With HSEsol, we obtain for Ga3B3As4P2 (space group P3m1, No. 156) a calculated smallest direct gap of 0.842 eV.
With hybrid DFT (HSE06), we obtain for TlCuTiSe3 (space group P21/m, No. 11) a calculated smallest direct gap of 1.048 eV.
With hybrid DFT (HSE06), we obtain for Ba2TiO4 (space group I4/mmm, No. 139) a calculated smallest direct gap of 3.489 eV and a hole mass (harmonic mean over directions) of 1.228 m_e.
Calculations on In4AlP2Sb3 (space group C2) (+3.6% shear strain between [001] and [010]) with DFT (r2SCAN) yield a calculated smallest direct gap of 0.640 eV.